[DFT (r2SCAN)] tetragonal ZnBaPF (space group P4/nmm): electronic permittivity by r2SCAN = 6.41
[DFT (r2SCAN)] barylite-1O (Be₂BaSi₂O₇): electronic permittivity by r2SCAN = 2.90
[DFT (r2SCAN)] monoclinic ZrCu₂SeS₂ (space group C2/m): electronic permittivity by r2SCAN = 9.44
[DFT (r2SCAN)] cubic ordered Mg₀.₂₅Cd₀.₇₅Te (space group P-43m): electronic permittivity by r2SCAN = 6.69
[DFT (r2SCAN)] orthorhombic Ta₂AsS₁₀ (space group P2₁2₁2): electronic permittivity by r2SCAN = 5.41
[DFT (r2SCAN)] orthorhombic SrBa₂O₃ (space group Immm): electronic permittivity by r2SCAN = 3.80
[DFT (r2SCAN)] hexagonal barium nickelate (space group P6₃cm): electronic permittivity by r2SCAN = 5.57
[DFT (r2SCAN)] β-NaFeO2-type lithium gallium selenide: electronic permittivity by r2SCAN = 5.28
[DFT (r2SCAN)] hexagonal ordered InTe₀.₅Se₀.₅ (space group P-6m2): electronic permittivity by r2SCAN = 7.71
[DFT (r2SCAN)] alpha-magnesium sulfate: electronic permittivity by r2SCAN = 2.51
[DFT (r2SCAN)] monoclinic Li(C₂H₃N)(BF₄) (space group P2₁/c): electronic permittivity by r2SCAN = 1.87
[DFT (r2SCAN)] rhombohedral SnCdF₆ (space group R-3): electronic permittivity by r2SCAN = 2.21
[DFT (r2SCAN)] tetragonal tristrontium aluminate (space group I4/mmm): electronic permittivity by r2SCAN = 3.41
[DFT (r2SCAN)] pyrochlore Y2Hf2O7 (space group Fd-3m): electronic permittivity by r2SCAN = 4.20
[DFT (r2SCAN)] orthorhombic GaMgAgTe₃ (space group C222₁): electronic permittivity by r2SCAN = 7.63
[DFT (r2SCAN)] orthorhombic cesium lead iodide (space group Pnma): electronic permittivity by r2SCAN = 4.68